HSE gives the complex formed by a vacant As site and Si incorporated on the As sublattice in zinc blende GaAs in F-43m (charge +1, spin 1/2, about Cs symmetry, nucleus: Ga with 4 As at 2.45 to 2.47 Å, 4.02 Å from the atom with the most spin, mean of 2 alike) (remark: this charge is never the stable one) a ∫(ρ↑ − ρ↓) dV over the atom's Voronoi cell of 0.016 electrons, an integrated s spin density inside the atomic PAW sphere of 0.004 electrons, a p-orbital spin population in the atom's PAW sphere of 0.008 electrons and a N_d↑ − N_d↓ in the atom's PAW sphere of 0.002 electrons.
r2SCAN on HSE06 geometries predicts that the complex formed by a vacant N site and Ca incorporated on the Ga sublattice in alpha-GaN (charge +1, spin 1/2, about Cs symmetry, nucleus: N with 4 Ga at 1.90 to 1.97 Å, 1.9 Å from the atom with the most spin, mean of 2 alike) (remark: in a test radical the isotropic part was over 25% off the all-electron value) has a ¹⁴N isotropic hyperfine coupling constant of 8.03 MHz and a dipolar hyperfine coupling T of ¹⁴N (A∥ = A_iso + 2T) of 1.81 MHz.
r2SCAN ΔSCF gives an O atom (neighbours Zn at 2.00 Å (which has 4 O), In at 2.11 Å (5 O), Zn at 2.15 Å (4 O), In at 2.22 Å (5 O); 3.76 Å from the defect) at an O vacancy holding one H (charge -1; as H on metal; the missing O was bonded to 2 In and 2 Zn; nearest metals In at 1.6 Å, In at 2.0 Å, Zn at 2.1 Å, Zn at 3.2 Å and Zn at 3.5 Å) in amorphous In-Ga-Zn oxide (In:Ga:Zn = 5:1:3) (remark: not checked against measurements; a learned potential made the glass; metals trap two of the electrons, and in HSE06 such forms are almost never as stable as charge +1; without the cell's charged background, about 0.2 eV higher per unit of positive charge) an O 1s core-level binding energy shift relative to the O average in the defect-free film of 0.23 eV.
r²SCAN gives orthorhombic antipolar ZrO2 (space group No. 61, Pbca) containing scandium on 12.5% of its cation sites and charge-balancing oxygen vacancies on 3.12% of its O sites (coherent with the (111) plane of the polar phase at 0% biaxial strain, in its own most stable orientation, one SQS supercell (Zr28Sc4O62)) (remark: not checked against measurements; the polar phase is strongly distorted) an energy relative to the polar orthorhombic Pca2_1 film of -1.4 meV per formula unit.
one-shot HSE06 on r2SCAN+rVV10 orbitals and geometries predicts that a free-standing (100) film of 4 cation layers cut from cubic (fluorite, Fm-3m) CeO2 (bare) (remark: not checked against measurements) has a surface energy σ (mean of both faces) of 1.46 J/m^2 and an energy above bulk fluorite (Fm-3m) of 672.3 meV per cation.
RPBE on r2SCAN geometries gives Hf incorporated on the Zr sublattice in ZrB2 in P6/mmm (remark: not checked against measurements; may not be converged with the cell's size) a heat of solution of hafnium (references: bulk Hf and bulk Zr) of 0.05 eV.
RPBE//rev-vdW-DF2 predicts that the reaction Al(C2H5)2(hfac)* → Al(C2H5)(hfac)* + C2H5* on Al/Cu-terminated θ-CuAl2(101) (hfac: hexafluoroacetylacetonate) (remark: this method puts whole depositions too far uphill) has a reaction energy with each species adsorbed separately of -0.64 eV.
r²SCAN gives an In atom (bonded to 5 O at 2.05 to 2.29 Å) in amorphous ternary oxide containing indium and gallium in a mole ratio of 1 to 2 (non-defective cell, melt-quench realization 8) (remark: such values missed their lab check, which had only other elements; a learned potential made the glass) a C_Q (e²qQ/h) of ¹¹⁵In of -94 MHz and an EFG asymmetry parameter η of 0.21.